Simulation summary

Formula, Space group, System, Functional, Remark, Result, measured
(10-10)-oriented BaPt3 surface, R-3m, 5.2-Å-thick slab, DFT (r2SCAN), -, surface energy per unit area 1.35 J/m², -
YbCuSb, P63mc, "(11-20) surface, 4.5 Å film", DFT (r2SCAN), doubtful: it includes the strain energy of another functional's geometry, surface energy per unit area 0.87 J/m², -
Zr2PtSi2Ge, Pmn21, "(100) surface, 4.0 Å film", hybrid DFT (HSE06), -, calculated electronic band gap 0.00 eV, -
TiNi3Si8, R-3m, "Ge atom occupying a Si lattice site (site 1 of 4), dopant: Ge, 12.5%", DFT (LDA), -, density of states N(E) averaged over approximately E_F ± 0.4 eV 0.410 states/eV per atom, -
(010)-oriented ordered Hf0.5Zr1.5N surface, Amm2, 3.8-Å-thick slab, HSEsol, -, density of states N(E) averaged over approximately E_F ± 0.2 eV 0.650 states/eV per atom, -
BaCa2Mg2In2, R-3m, "Pb atom occupying an In lattice site, on 1 of 8 sublattice sites", MS0, doubtful: it includes the strain energy of another functional's geometry, substitutional energy -0.59 eV, -
Mg2Mn2TeSe3, Fmm2, -, DFT-PBEsol, not the ground state, average distance between Se and its 4 nearest neighbours 2.549 Å, -
MoIr7, Fm-3m, "neutral antisite Mo on the Ir sublattice (next to 12 Ir), calculated in a cell of 32 atoms", optB88-vdW, -, density of states N(E) averaged over approximately E_F ± 0.4 eV 0.840 states/eV per atom, -
La2Ni3Ga2, P21/m, "In atom occupying a Ga lattice site, on 1 of 8 sublattice sites", DFT-PBEsol, -, density of states N(E) averaged over approximately E_F ± 0.4 eV 0.681 states/eV per atom, -
Ba2Ca3Ag2, C2/m, -, DFT-PBEsol, -, density of states N(E) averaged over approximately E_F ± 0.2 eV 0.919 states/eV per atom, -
La3P2, R-3m, "(11-20) surface, 6.2 Å film", r²SCAN+SOC, doubtful: it includes the strain energy of another functional's geometry, surface energy per unit area 1.00 J/m², -
(11-20)-oriented CoCu surface, R-3m, 7.4-Å-thick slab, DFT (r2SCAN), -, magnetic moment per atom 0.94 μ_B/atom, -
(100)-oriented Ba6CaMg surface, I4/mmm, 15.9-Å-thick slab, hybrid DFT (HSE06), -, calculated electronic band gap 0.00 eV, -
Ba2PN3, Cmcm, -, PET-OMat-S (machine-learned potential), without LO-TO splitting, highest Γ-point phonon frequency 913 1/cm, -
ScZrN2, P4/mmm, "Mo substituting for Sc, 1 in 8", rev-vdW-DF2, -, density of states N(E) averaged over approximately E_F ± 0.4 eV 0.270 states/eV per atom, -
TiCoNiZn, F-43m, "Pd atom occupying a Co lattice site, on 1 of 8 sublattice sites", DFT-PBEsol, doubtful, total magnetization of the cell 0.928 μB; largest on-site spin moment 0.123 μB, -
YScInAl, P4mm, "neutral antisite Y on the In sublattice, calculated in a cell of 32 atoms", DFT (r2SCAN), -, average nearest-neighbor outward relaxation at the defect site -0.024 Å; maximum host-atom displacement 0.214 Å, -
ScZrTaO6, P42nm, "(100) surface, 4.8 Å film", hybrid DFT (HSE06), -, mean nearest-neighbor separation 1.909 Å; film thickness (nucleus to nucleus) 4.405 Å; minimum distance between any two atoms 1.845 Å, -
Sc8SiAs3Te4, R-3m, "neutral antisite Si on the Te sublattice (site 2 of 2), calculated in a cell of 32 atoms", DFT (LDA), -, density of states N(E) averaged over approximately E_F ± 0.4 eV 0.349 states/eV per atom, -
MgHgSe2, I-42d, "(110) surface, 10.6 Å film", SevenNet-0 (machine-learned potential), -, surface energy per unit area 0.28 J/m², -
(110)-oriented Pd4CuAl3 surface, P4/mmm, 4.3-Å-thick slab, DFT-PBEsol, -, surface energy per unit area 1.52 J/m², -
(010)-oriented Mg2ZnSi surface, Amm2, 7.8-Å-thick slab, MS-PBEl, doubtful: it includes the strain energy of another functional's geometry, surface energy per unit area 0.91 J/m², -
α-P3N5, C2/c, "Ge substituting for P (site 1 of 2), 1 in 12", hybrid DFT (HSE06), -, calculated largest spacing between adjacent energy levels near the Fermi level 4.229 eV; calculated gap between the highest occupied and lowest unoccupied levels 0.515 eV; total magnetization of the cell 1 μB; largest on-site spin moment 0.259 μB, "P3N5 (amorphous): optical gap = 5.1 eV (film, approximate value)"
Nb3Zr3GeSi2, P-62m, -, AM05, -, density of states N(E) averaged over approximately E_F ± 0.4 eV 0.646 states/eV per atom, -
Sr6IrRh, Amm2, "neutral C interstitial, 24-atom cell, from the pure elements", DFT (r2SCAN), doubtful, energy of formation 0.62 eV, -
Ru3Rh2CoAl6, Immm, -, DFT (r2SCAN), -, formation energy per atom -0.88 eV/atom, -
NbW3Mo2, P4/mmm, -, PET-OMat-S (machine-learned potential), -, formation energy per atom -0.06 eV/atom, -
(111)-oriented face-centered cubic Ni surface, -, 12.0-Å-thick slab, DFT (r2SCAN), doubtful: it includes the strain energy of another functional's geometry, surface energy per unit area 2.12 J/m², Ni (Fm-3m): mean surface energy = 2.28 J/m² (crystal-vapor)
(001)-oriented SrPt4Ga2 surface, P42/mnm, 4.0-Å-thick slab, DFT (r2SCAN), -, work function Φ 3.93 eV, -
Pd2AuSi4, R-3m, "(10-11) surface, 10.0 Å film", rev-vdW-DF2, -, work function Φ 4.92 eV, -
antiperovskite Yb3PbO, -, -, HSEsol+SOC, -, density of states N(E) averaged over approximately E_F ± 0.4 eV 0.100 states/eV per atom, -
NiCu5, Amm2, "(010) surface, 3.8 Å film", hybrid DFT (HSE06), -, density of states N(E) averaged over approximately E_F ± 0.2 eV 0.242 states/eV per atom; spin polarization near the Fermi level 0.49 %; largest on-site spin moment 1.020 μB, -